Computed values

GeNiP3 in Cc, monoclinic
functional: DFT (r2SCAN)
unit-cell edge length a: 5.279 Å
b: 10.64 Å
lattice parameter c: 6.134 Å
density: 4.658 g/cm3
mean nearest-neighbour distance: 2.255 Å
angle β between the conventional lattice vectors a and c: 111.9 degrees

As2O3, neutral vacancy on the O sublattice (site 1 of 3) in a sheet, periodic cell with 20 atoms
functional: DFT (r2SCAN)
CBM depth below vacuum: 2.39 eV

Ca2PSbSr in P4mm, tetragonal
functional: DFT (r2SCAN)
Hill shear modulus: 16.60 GPa
VRH-averaged elastic modulus E: 41.92 GPa
elastic constant C11: 78.24 GPa
elastic constant C12: 9.66 GPa
elastic constant C13: 19.03 GPa
elastic constant C33: 31.35 GPa

AlHf8 in I4/mmm, tetragonal
functional: PET-OMat-S (machine-learned potential)
Hill shear modulus: 48.39 GPa
VRH-averaged elastic modulus E: 124.7 GPa
elastic constant C11: 168.4 GPa
elastic constant C12: 55.71 GPa
elastic constant C13: 75.72 GPa
elastic constant C33: 135.0 GPa